First-principles data

Q: What does transition-state theory on rev-vdW-DF2//r²SCAN+rVV10 give for the reaction Ru(EtCp)(dmpd) → C14H19Ru* + H* (by C-H scission; Ru(EtCp)(dmpd) = (2,4-dimethylpentadienyl)(ethylcyclopentadienyl)ruthenium) at a full inhibitor layer of bis(dimethylamino)dimethylsilane (bound by SiMe2(NMe2)2 → SiC6H17N2* + ½ H2; 1.9 per nm²) on bare Ru(0001) slab (1.57 nm² slab cell, gas phase at 10 Pa) (remark: not checked against measurements; an unconfirmed saddle; assumes that the H is carried off; the inhibitors move aside, over an unknown barrier; with estimated vibrations)?
A: The lg(r_net / s⁻¹) per site, competing pathways excluded, T = 150 °C is -5.0, the lg(r_net / s⁻¹) per site, competing pathways excluded, T = 250 °C is -4.2 and the lg(r_net / s⁻¹) per site, competing pathways excluded, T = 350 °C is -3.7.

Task: estimate the transition-state theory on rev-vdW-DF2//r²SCAN+rVV10 result for the reaction SiMe3(NMe2) → SiMe3* + NMe2* (opening one of the surface's Si-N bonds; SiMe3(NMe2) = (dimethylamino)trimethylsilane) on amorphous Si3N4 with F and NH surface densities of 4.3 and 4.3 nm⁻², respectively (1.16 nm² slab cell, gas phase at 10 Pa) (remark: this method missed its lab check on sticking probabilities; its edge-sharing tetrahedra may be unusually reactive; one patch of a glass that a learned potential made; the product can fall back, so it assumes a further step that takes 1 s; the saddle covers only part of the step; the slab has a lower form; with estimated vibrations).
Answer: lg(r_net / s⁻¹) per site, competing pathways excluded, T = 150 °C -9.0, lg(r_net / s⁻¹) per site, competing pathways excluded, T = 250 °C -10.4, lg(r_net / s⁻¹) per site, competing pathways excluded, T = 350 °C -11.4 and lg(r_net / s⁻¹) per site, competing pathways excluded, T = 450 °C -12.0

Task: estimate the transition-state theory on rev-vdW-DF2//r²SCAN+rVV10 result for the reaction O-[C5H13O2Si]* + MoOCl4 → O-MoCl4(O[C5H13O2Si])* at a full inhibitor layer of trimethoxy(propyl)silane (bound by Si(nPr)(OMe)3 + H* → SiC5H13O2* + CH4O; 2.8 per nm²), less one molecule per cell, on amorphous SiO2 with 4.1×10¹⁴ OH/cm² (1.45 nm² slab cell, gas phase at 10 Pa) (remark: not checked against measurements; an unconfirmed saddle; one patch of a glass that a learned potential made; the product can fall back, so it assumes a further step that takes 1 s; the slab has a lower form; with estimated vibrations).
Answer: lg(r_net / s⁻¹) per site, competing pathways excluded, T = 250 °C -17.1, lg(r_net / s⁻¹) per site, competing pathways excluded, T = 400 °C -14.5 and lg(r_net / s⁻¹) per site, competing pathways excluded, T = 550 °C -14.4

Q: What does transition-state theory on rev-vdW-DF2//r²SCAN+rVV10 give for the reaction [C4H10O3P]H* + Hf(NEtMe)4 → [C4H10O3P]Hf(NEtMe)3* + HNEtMe (Hf(NEtMe)4 = tetrakis(ethylmethylamido)hafnium) at a full inhibitor layer of butylphosphonic acid (bound by BuPO3H2 + OH* → PC4H10O3* + H2O; 3.3 per nm²) on amorphous HfO2 with 6.7×10¹⁴ OH/cm² (1.19 nm² slab cell, gas phase at 10 Pa) (remark: not checked against measurements; from a constrained structure, not a true saddle; one patch of a glass that a learned potential made; with estimated vibrations)?
A: The lg(r_net / s⁻¹) per site, competing pathways excluded, T = 150 °C is -6.8, the lg(r_net / s⁻¹) per site, competing pathways excluded, T = 250 °C is -6.9 and the lg(r_net / s⁻¹) per site, competing pathways excluded, T = 350 °C is -6.9.